## Zn₂(NH₃)Se₂ in Pmn2₁, no. 31
r2SCAN+rVV10 results
magnetization M: 0.00 μ_B/atom